First-principles data

Crystal	Symmetry	System	Functional	Result	measured
monoclinic RbTaO3	C2/m	-	hybrid DFT (HSE06)	theoretical least direct gap 5.27 eV	-
Ra11Sb10	Immm	-	r2SCAN+rVV10	net moment 0.00 μB/atom	-
Li2BeSiO4	Pc	(010) surface	band alignment (HSE06, as a correction to r2SCAN+rVV10)	margin for making hydrogen at pH 7 by HSE06 4.21 eV; margin for making oxygen at pH 7 by HSE06 2.64 eV; limiting margin for splitting neutral water by HSE06 at the most stable face 2.64 eV	-
Ge3Se4	C2/m	-	r2SCAN+rVV10	shear modulus 25 GPa; Young's modulus 65 GPa	-
α-NaVO3	-	-	r2SCAN+U	density 2.92 g/cm³; energy above competing phases -44 meV/atom	density 2.91 g/cm³ (α, monoclinic, single crystal, calculated from measured cell, X-ray density)
Ba6VO8	Fm-3m	-	hybrid DFT (HSE06)	theoretical band gap 2.38 eV	-
Cu3GeSe4 (001)	I-42m	-	DFT (r2SCAN)	work function 5.51 eV	-
La4As3	I-43d	face: (1 0 0)	r2SCAN+rVV10, with faces that a learned potential relaxed and DFT didn't	formation energy of a 5 nm particle, from slabs that a learned potential relaxed and DFT didn't -1.313 eV per atom	-
Ba2MgO3	C2/c	-	G0W0 from r2SCAN, before the exciton	theoretical band gap by G0W0, before the exciton 5.77 eV	-
Ag8Ga7SbO16	P1	-	r2SCANh	theoretical band gap with spin-orbit coupling 1.91 eV; density 6.54 g/cm³; energy above competing phases 126 meV/atom	-
CuIn3Se5	P1	temperature: 300, carriers: electrons, doping: 19	DFT (r2SCAN)	mobility of electrons at 300 K by AMSET along the second-best axis 642 cm²/(V s); share of polar phonons in the pure crystal's scattering of electrons at 300 K 97 %; rate at which polar phonons scatter electrons in the pure crystal at 300 K 23.5 per ps; mobility with 10¹⁹ electrons per cm³ at 300 K by AMSET 545 cm²/(V s); conductivity with 10¹⁹ electrons per cm³ at 300 K by AMSET 873 S/cm; peak power factor with electrons at 300 K by AMSET along the best axis 7.3 μW/(cm K²)	-
Ta4GaC3	P6_3/mmc	interstitial F	DFT-PBEsol	binding energy of one added F atom 1.83 eV; volume that one added F atom takes up 6.6 Å³; change of the cell's net moment with one F atom added 0.00 μB	-
Co3Pt5	Cmmm	-	DFT (r2SCAN)	mean energy of a set of vacancies 1.41 eV	-
GdMnB4	Pbam	-	DFT (r2SCAN)	energy of formation -0.61 eV/atom	-
Zr4Ti3 (30-31)	P6_3/m	-	DFT (r2SCAN)	surface energy 1.94 J/m2	-
Sr2GdOsO6	C2/m	-	DFT (r2SCAN)	volume 14.1 Å³/atom	-